Computed values

r²SCAN predicts that La3ZnAlS7 (space group P63, #173) has an average Bader charge of La of 1.97 e, an average Bader charge of Zn of 0.78 e, an average Bader charge of Al of 2.35 e and an average Bader charge of S of -1.29 e.
r²SCAN gives Y4CoGe8 (space group Pmm2, #25) an average Bader charge of Y of 1.66 e, an average Bader charge of Co of -0.57 e and an average Bader charge of Ge of -0.76 e.
r²SCAN predicts that Y16Se16F15 (space group Pm, #6) has an average Bader charge of Y of 2.12 e, an average Bader charge of Se of -1.34 e and an average Bader charge of F of -0.84 e.
r²SCAN predicts that ScNi3 (space group P63/mmc) has an average Bader charge of Sc of 1.53 e and an average Bader charge of Ni of -0.51 e.
r²SCAN predicts that WCo2RuP4 (space group P-6m2) has an average Bader charge of W of 1.03 e, an average Bader charge of Co of 0.21 e, an average Bader charge of Ru of 0.15 e and an average Bader charge of P of -0.40 e.
r2SCAN+rVV10 gives NbPt2Se3 (space group P21/m, #11) an average Bader charge of Pt of -0.30 e, an average Bader charge of Nb of 1.63 e and an average Bader charge of Se of -0.34 e.
r²SCAN gives Ca2LaInO (space group P4/mmm, #123) an average Bader charge of Ca of 1.31 e, an average Bader charge of La of 1.30 e, an average Bader charge of In of -2.40 e and an average Bader charge of O of -1.53 e.
r2SCAN+U predicts that CuHfF6 (space group I4/mmm) has an average Bader charge of Cu of 1.54 e, an average Bader charge of Hf of 2.94 e and an average Bader charge of F of -0.75 e.